Simulation summary

crystal & space group & system & method & magnesium-25 quadrupole coupling constant eQV_zz/h [MHz] & nuclear quadrupole coupling asymmetry η & spin-up minus spin-down electron count in the atom's Voronoi cell [electrons] & net s-electron spin within the atom's projector augmented-wave sphere [electrons] & integrated p spin density inside the atomic PAW sphere [electrons] & d-projected spin magnetization within the atom's PAW sphere [electrons] \\
\hline
MgO & Fm-3m & Sc on Mg's site next to a vacancy of Mg, charge +2, spin 3/2, about C2v symmetry, nucleus: Mg with 6 O at 2.03 to 2.20 Å, 4.78 Å from the atom with the most spin, mean of 2 alike & HSE06 hybrid DFT & 3.76 & 0.06 & 0.005 & -0.002 & 0.001 & 0.002 \\